DFT results

GeSiO4 [P21], F substituting for O (site 1 of 4), 1 in 16 by PBE0@PBE -> calculated gap between the highest occupied and lowest unoccupied levels 2.766 eV, net magnetic moment of the simulation cell (spin only) 1 μ_B, maximum spin magnetic moment on a single atom 0.219 μ_B
Ga<sub>3</sub>Al<sub>9</sub>O<sub>16</sub>N<sub>2</sub> [No. 1], far pair by r2SCANh+D4 -> calculated gap between the highest occupied and lowest unoccupied levels 3.036 eV, net magnetic moment of the simulation cell (spin only) 2 μ_B, maximum spin magnetic moment on a single atom 0.621 μ_B
In3P2Sb [P3m1], neutral P-on-In antisite (next to 4 P), 24-atom cell by DFT-PBEsol -> calculated gap between the highest occupied and lowest unoccupied levels 0.000 eV
Ga<sub>3</sub>PAsSb [No. 44], point defect Mg<sub>Ga</sub> (next to 2 P and 2 Sb), 1 in 15 by DFT-PBEsol -> calculated gap between the highest occupied and lowest unoccupied levels 0.000 eV
Lu<sub>4</sub>Sb<sub>3</sub>P [No. 221], point defect Zr<sub>Lu</sub> (next to 6 Sb), 1 in 16 by RPBE (remark: doubtful: the k-points may have missed a band edge, or a crossing of bands) -> calculated gap between the highest occupied and lowest unoccupied levels 0.000 eV
In<sub>5</sub>GaP<sub>4</sub>As<sub>2</sub> [No. 1], point defect v<sub>P</sub><sup>0</sup> (site 2 of 4), 24-atom cell by DFT-PBEsol -> calculated gap between the highest occupied and lowest unoccupied levels 0.000 eV
SnP2O7 [P-1], N substituting for O (site 5 of 7), 1 in 28 by HSE03 -> calculated gap between the highest occupied and lowest unoccupied levels 2.844 eV, net magnetic moment of the simulation cell (spin only) 1 μ_B, maximum spin magnetic moment on a single atom 0.530 μ_B
In3Ga5Sb8 [Pm], Al substituting for Ga (site 4 of 5), 1 in 10 by DFT-PBE -> calculated gap between the highest occupied and lowest unoccupied levels 0.000 eV